Simulation summary

When C17H15N3O4S (space group No. 2) is calculated with r²SCAN+rVV10, the computed band-gap energy is 2.18 eV. We ran r²SCAN on Sc3Ir7Si4 (space group No. 12) and found that its heat of formation is -1.04 eV per atom. We ran r²SCAN+rVV10 on WMoSe2S2 (space group P-6m2) and found that its electric field gradient V_zz at Se is -10.0 ×10²¹ V/m², its η of the EFG at Se is 0.00, its electric field gradient V_zz at S is -5.22 ×10²¹ V/m², its η of the EFG at S is 0.00, its modulus of the sulfur nuclear quadrupole coupling e²Qq/h is 8.76 MHz and its maximum sulfur nuclear quadrupole resonance (NQR) frequency is 4.38 MHz. When Sc2MgFeC (space group No. 123) is calculated with r²SCAN, the scandium 3d density of states at the Fermi energy per eV per scandium atom is 0.45, the iron 3d density of states at the Fermi energy per eV per iron atom is 0.35 and the carbon 2p density of states at the Fermi energy per eV per carbon atom is 0.051. When Ca2Rh4CuSb3 (space group No. 115) is calculated with r²SCAN, the electronic density of states at the Fermi level N(E_F) is 0.55 per eV per atom. We ran HSE on Cd3In2Br8 (space group No. 12) and found that its computed band-gap energy is 3.04 eV. When Sr2Ir2Al (space group No. 71) is calculated with r²SCAN, the elastic tensor component C11 is 145 GPa, the elastic tensor component C12 is 84.9 GPa, the elastic tensor component C13 is 43.1 GPa, the elastic tensor component C22 is 173 GPa, the elastic tensor component C23 is 51.7 GPa and the elastic tensor component C33 is 114 GPa. We ran r²SCAN+U on Na3MnF7 (space group No. 8) and found that its Mn local moment is 2.51 μ_B. When YbMnCoGe2 (space group No. 119) is calculated with r²SCAN, the DOS at E_F with SOC is 1.29 per eV per atom. When 193Ir Mössbauer spectroscopy of ZrIrPdGa (space group No. 119) is calculated with r²SCAN, the Ir Mössbauer isomer shift with respect to iridium metal is 0.10 mm/s. We ran r²SCAN on LiSr3In2 (space group No. 164) and found that its Sr–In nearest-neighbor distance is 3.49 Å and its Li–Sr nearest-neighbor distance is 3.55 Å. When Co2Ga2Ge (space group P-3m1) is calculated with r²SCAN, the average volume per atom is 13.3 Å³/atom. When ScIn2NpO8 (space group No. 65) is calculated with r²SCAN, the a-axis hole effective mass is 0.38 m₀, the c-axis hole effective mass is 8.3 m₀ and the hole effective mass along the b axis is 19 m₀. When Nb2Co2GaSb (space group I-42d) is calculated with r²SCAN, the Pugh's ratio B/G is 1.87, the speed of sound (longitudinal) is 6.02 km s⁻¹, the v_t is 3.36 km s⁻¹, the average acoustic velocity is 3.74 km s⁻¹, the Debye temperature is 439 K and the minimum phonon thermal conductivity is 1.1 W/m-K. We ran r²SCAN on Sr8GaAl2 (space group No. 12) and found that its saturation magnetisation μ_0M_s is 0.026 T and its spin polarization at the Fermi level is 91 %. We ran r²SCAN on Sr3Ag4In4 (space group No. 71) and found that its average Bader charge of Sr is 1.37 e, its average Bader charge of Ag is -0.83 e and its average Bader charge of In is -0.19 e. When MnTiTaO6 (space group No. 102) is calculated with r²SCAN+U, the absolute value of the spin moment μ_S at the Mn site (SOC included) is 3.37 μ_B. We ran r²SCAN shifted to the HSE06 gap on Sc2Zr2O7 (space group C2/m) and found that its refractive index n (λ → ∞) is 1.91, its ε_∞ is 3.64, its optical constant n at 589 nm is 1.94, its long-wavelength birefringence is 0.043, its optical anisotropy Δn (589 nm) is 0.046 and its Abbe number (ν_d) is 39. We ran r²SCAN+rVV10 on KHPo (space group No. 6) and found that its electronic density of states at the Fermi level N(E_F) is 0.37 per eV per atom. When CaPbCdO2Cl2 (space group No. 8) is calculated with r²SCAN, the Cd–O nearest-neighbor distance is 2.09 Å, the Pb–O nearest-neighbor distance is 2.25 Å, the Ca–O nearest-neighbor distance is 2.28 Å, the Cd–Cl nearest-neighbor distance is 2.71 Å and the Ca–Cl nearest-neighbor distance is 2.98 Å. When KGdP2O7 (space group No. 5) is calculated with r²SCAN, the P–O nearest-neighbor distance is 1.51 Å, the Gd–O nearest-neighbor distance is 2.25 Å and the K–O nearest-neighbor distance is 2.55 Å. We ran r²SCAN on LaYSc2 (space group No. 65) and found that its lanthanum 5d density of states at the Fermi energy per eV per lanthanum atom is 0.80, its lanthanum 4f density of states at the Fermi energy per eV per lanthanum atom is 0.18, its yttrium 4d density of states at the Fermi energy per eV per yttrium atom is 1.07 and its scandium 3d density of states at the Fermi energy per eV per scandium atom is 1.25. When ScTiNi2Sn2 (space group No. 160) is calculated with r²SCAN, the scandium 3d density of states at the Fermi energy per eV per scandium atom is 0.79, the titanium 3d density of states at the Fermi energy per eV per titanium atom is 0.93, the nickel 3d density of states at the Fermi energy per eV per nickel atom is 0.31, the tin 5s density of states at the Fermi energy per eV per tin atom is 0.009 and the tin 5p density of states at the Fermi energy per eV per tin atom is 0.37. We ran r²SCAN+rVV10 on Y4SnPSe2 (space group No. 10) and found that its Y–P nearest-neighbor distance is 2.85 Å, its Y–Se nearest-neighbor distance is 2.91 Å and its Y–Sn nearest-neighbor distance is 2.94 Å.